| crystal | case | method | remark | log10 of the rate constant in cm³ molecule⁻¹ s⁻¹ (100 °C, high-pressure limit) | log10 of the rate constant in cm³ molecule⁻¹ s⁻¹ (200 °C, high-pressure limit) | log10 of the rate constant in cm³ molecule⁻¹ s⁻¹ (300 °C, high-pressure limit) | log10 of the rate constant in cm³ molecule⁻¹ s⁻¹ (400 °C, high-pressure limit) |
|---|---|---|---|---|---|---|---|
| gas-phase reaction Hf(CH3O)(MeCp)2(CH3) + SiH3NHSiH3 → Hf(N(SiH3)2)(CH3O)(MeCp)2 + CH4 | second reactant: a molecular model of an imide bridge; surface modeled: silicon nitride | transition-state theory with Eckart tunneling on ωB97M-V//ωB97X-D3(BJ) | not checked against measurements | -27.7 | -25.5 | -24.0 | -22.9 |